First-principles data

Crystal, Symmetry, Case, Functional, Result, expt.
Ta5Ga2C3, R-3m, -, "r2SCAN, Reuss's bound at 300 K", r2SCAN-calculated K_Reuss at 300 K 220.6 GPa, -
dimolybdenum carbide (Mo2C), No. 60, -, DFT (r2SCAN), theoretical density 9.09 g/cc; signed distance to the hull of all other phases (positive above) -27 meV/atom; E_coh per atom 6.42 eV per atom; total DOS at the Fermi energy 0.52 per eV per atom, "density = 9.18 g/cm³ (β, orthorhombic); Mo2C (β, hexagonal, P63/mmc): cohesive energy = 7.18 eV per atom (atomization energy from thermochemical data at 298 K)"
Sc5Ga2O2, No. 74, -, "phonons alone in r2SCAN, at 300 K", "electron mean free path λ at 300 K (r2SCAN, with any SOC correction) 2.8 nm; ρph(300 K) 125.65 μΩ cm", -
δ-AuSn, -, -, DFT (r2SCAN), "spin polarization P of the electric current (P < 0 for minority spin) 0.00 %; min. plasma freq. over all directions 6.72 eV; largest principal plasma frequency 7.65 eV; electron mean free path–resistivity product λρ_0 11.3 10⁻¹⁶ Ω m²; resistivity–mean free path product along the most favorable axis 10.5 10⁻¹⁶ Ω m²; resistivity × electron MFP, worst axis 13.4 10⁻¹⁶ Ω m²", -
Ta4N5(100) surface, No. 87, -, DFT (PBEsol), work function φ 3.8 eV, -
Cu3In2GaSe6, No. 5, -, r2SCAN+rVV10, shear modulus G 25 GPa; modulus of elasticity 68 GPa, -
Cu2ZnGeTe4, No. 121, temperature: 300, Boltzmann equation in the hybrid HSE06, "mean ratio of phonon linewidth to phonon frequency at 300 K from the Boltzmann equation with HSE06 force constants 1.26 %; coherence fraction κC/κL at 300 K (HSE06, BTE) 1.17 %", -
HgZrS2, R-3m, -, r2SCAN+rVV10, theoretical Eg^dir 0.29 eV, -
CaFe2O4-type BaLa2O4, -, -, strained cells' stresses (r2SCAN), P-wave modulus (AMSET input) 144 GPa, -
MgIn2SnAs4, No. 121, -, r2SCAN+rVV10, maximum directional lattice thermal conductivity at 300 K from the Boltzmann transport equation with r2SCAN 12.69 W/m·K, -
Pb2Ti3O8, No. 12, -, hybrid DFT (HSE06), theoretical energy gap 2.9 eV, -
defect chalcopyrite ZnGa2S4, I-4, -, DFT (r2SCAN), high-frequency dielectric constant ε∞ (r2SCAN) 5.62, -
Ge2SeS2, No. 9, -, r2SCAN+rVV10, shear modulus G 7 GPa; modulus of elasticity 19 GPa, -
beryllium diphosphide (BeP2), No. 15, -, DFT (r2SCAN), compression modulus 95 GPa, -
beta-lithium phosphate, -, -, DFT (r2SCAN), magnetization M 0.0 Bohr magnetons per atom, -
Hf3ZrBN3, No. 221, -, DFT (r2SCAN), "photon-energy span of the hyperbolic band 0.00 eV; C*ab 15; lightness index L* 74; color coordinate a* 4; b* color value (+ yellow, − blue) 14; lowest plasma energy ħω_p over all polarisations 5.67 eV", -
SrMg2Sb2, No. 164, -, hybrid DFT (HSE06), theoretical Eg^dir 2.18 eV, -
TbMgPd, No. 189, -, DFT (r2SCAN), ⟨ε2^inter⟩ (λ = 800–2500 nm) 42.4; ⟨σ_abs⟩/V over the 700–1350 nm band for a small sphere in H₂O 5.6 μm² per μm³; ⟨σ_abs⟩/V over the 400–700 nm band for a small sphere in H₂O 25.5 μm² per μm³, -
Y2CuSe, No. 63, -, r2SCAN with the coupling to phonons, "Sommerfeld coefficient γ (r2SCAN, SOC-corrected where applicable) 6.36 mJ/(mol K²)", -
beta-Zr2N2S, -, -, r2SCANh, static k value 21, -
Hf4GaSi, P4/mcc, (101) surface, DFT (r2SCAN), work function φ 3.6 eV, -
TbFe6Ge6, No. 63, -, "r2SCAN+DMFT at 600 K with a fixed double counting, paramagnetic, with an assumed rate for phonons", DMFT-calculated specific electrical resistance at 600 K 117 μΩ cm, -
hafnium trisulfide (HfS3), No. 11, temperature: 300, HSE06+D3, "lattice thermal conductivity along the c axis at 300 K (BTE, HSE06) 2.43 W/m·K", -
Co9Ge4B2, No. 121, -, DFT (r2SCAN), second-largest principal plasma energy ħω_p as a fraction of the largest 0.51; solar absorptivity of a planar surface 46 %; luminous transmittance in daylight (10 nm film) 25 %; plasmonic quality factor −ε1/ε2 at 633 nm 0.01; reflectivity at 633 nm 55 %; polarised reflectance contrast ΔR at 633 nm 12 points, -